{"compound": "Rb3BiF6", "space_group": "#146", "system": "V_Rb⁰ (site 2 of 3), 30-atom cell", "method": "DD-RSH-CAM", "calculated widest gap near the Fermi level [eV]": 4.701, "calculated gap between filled and empty levels [eV]": 4.496, "net spin moment of the cell [μB]": 1, "largest spin moment on one atom [μB]": 0.218}
{"compound": "ScTiCu4GaAl", "space_group": "#123", "method": "r2SCAN+SOC", "density of states within about 0.4 eV of the Fermi level [states/eV per atom]": 0.294}